Calculated properties

With r²SCAN+SOC, we obtain for Ba8RhPtAg2 in #10 a mean density of states in a window of roughly ±0.4 eV centred on EF of 0.624 states/eV per atom.
Calculations on the V5W4Ru(110) surface in #123 (8.6 Å slab) with GGA-PBEsol yield a surface energy γ of 3.2 J m⁻².
With HSE06, we obtain for the AgGaTe2(11-20) surface in #160 (8.9 Å slab) an E_vac − E_CBM of 4.1 eV.
Calculations on a neutral Pd-on-In antisite in La2Pd2In in P4/mbm (30-atom cell) with r²SCAN yield a mean density of states in a window of roughly ±0.4 eV centred on EF of 0.598 states/eV per atom.
With HSE06+D3(BJ), we obtain for Zr2Pt3Se10 in P-3m1 a mean density of states in a window of roughly ±0.4 eV centred on EF of 0.087 states/eV per atom.
With r²SCAN, we obtain for a neutral H interstitial in Y3PdIn2Al3 in P31m (27-atom cell) a mean density of states in a window of roughly ±0.4 eV centred on EF of 0.312 states/eV per atom.
With r²SCAN, we obtain for neutral V_Pb (site 3 of 3) in Pb5HgTe6 in #12 (36-site supercell, all Δμ = 0 relative to the elemental phases) (remark: doubtful: the cell's symmetry or starting geometry may have kept it from a lower structure) an energy of formation of 1.8 eV.
With r²SCANh, we obtain for GdP5 in P21/m a calculated widest band gap in the vicinity of the Fermi level of 0.663 eV, a calculated ε(lowest unoccupied) − ε(highest occupied) of 0.663 eV and a maximum local spin moment of 7.085 μ_B.
Calculations on the Pd5Ag4(100) surface in #139 (8.4 Å slab) with HSE06 yield a calculated electronic band gap of 0.0 eV.
Calculations on In4Ga3N7 in #8 with r²SCAN+D3(BJ)-ATM yield a calculated widest band gap in the vicinity of the Fermi level of 0.301 eV and a calculated ε(lowest unoccupied) − ε(highest occupied) of 0.301 eV.
With optB88-vdW, we obtain for the Sc5Co4Cu(110) surface in #123 (4.3 Å slab) a calculated electronic band gap of 0.0 eV.
With GGA-PBEsol, we obtain for the In3P2As(010) surface in #9 (12.6 Å slab) a surface energy γ of 0.6 J m⁻².
Calculations on a (010) slab of Ti2GaGe3 (thickness t ≈ 11 Å (ordered-cell indices), Hf substitution at the outermost Ti sites) with r²SCAN yield a mean density of states in a window of roughly ±0.2 eV centred on EF of 0.535 states/eV per atom.
With optB86b-vdW, we obtain for L12 TaCo3 a mean density of states in a window of roughly ±0.4 eV centred on EF of 1.091 states/eV per atom.
With HSE06, we obtain for the Zr3Ti2Ag(110) surface in #123 (4.3 Å slab) a calculated electronic band gap of 0.0 eV.
With GGA-PBEsol, we obtain for Zr4GaSi in #97 an average volume per atom of 19 Å^3/atom.
Calculations on Ga5P3As2 in Cm with HSE06 yield a ΔEf of -0.5 eV atom⁻¹.
Calculations on the (11-20) surface of BaLa2Pt in R-3m (8.4 Å film) with r²SCAN yield a surface energy γ of 0.7 J m⁻².
With r²SCAN+D3(BJ), we obtain for a neutral Ti vacancy (10-fold site) in Ti2PdCu2 in P4/nmm (40-atom cell, from the pure elements) (remark: doubtful) an energy of formation of 2.8 eV.
Calculations on the Sc3PdNi2(101) surface in #123 (12.0 Å slab) with GGA-PBEsol yield a surface energy γ of 1.9 J m⁻².
With PET-OMat-S (machine-learned potential), we obtain for neutral V_Pt (12-fold site) in Pt4Si in #129 (40-atom supercell, Si-rich conditions) an energy of formation of 0.4 eV.
Calculations on neutral V_Ti in TiMnPd6 in #123 (32-atom host supercell) with r²SCAN yield a mean density of states in a window of roughly ±0.4 eV centred on EF of 0.812 states/eV per atom, a spin polarization P close to the Fermi level of -5.03 %, a net magnetic moment of the simulation cell (spin only) of 18.98 μ_B and a maximum local spin moment of 4.193 μ_B.
Calculations on AgCu9 in #123 with PET-OMAD-S (machine-learned potential) yield an average volume per atom of 12 Å^3/atom.
With GGA-PBEsol, we obtain for neutral V_O (next to 1 U) in a sheet of UB2O6 (27-atom host supercell) (remark: doubtful: the run may have ended in a false, metastable or unconverged electronic or spin state) an electron work function of 5.3 eV.